reaction Ir(EtCp)(cod)* → Ir(cod)* + (EtCp)* on Ir(111) precovered with 3.7 CO per nm², 1.61 nm² cell, cod: 1,5-cyclooctadiene by r2SCAN+rVV10//rev-vdW-DF2 (remark: the same calculation in rev-vdW-DF2 missed its lab check on clean surfaces' barriers; the barrier may be too high, as the path starts above the reactants' lowest state; DFT didn't follow the whole path; it binds differently on the clean surface; the clean surface's value is doubtful) => ΔΔE_TS (covered − clean, each vs. gas phase) 0.19 eV
the reaction Ru(CH2CHCHCH2)(PhEt)* → Ru(CH2CHCHCH2)* + PhEt* on Ru(10-15) precovered with 11.8 H per nm², 1.69 nm² cell, PhEt: ethylbenzene by optB88-vdW//rev-vdW-DF2 (remark: the same calculation in rev-vdW-DF2 missed its lab check on clean surfaces' barriers; the clean surface's value is doubtful) => ΔΔE_TS (covered − clean, each vs. gas phase) 1.67 eV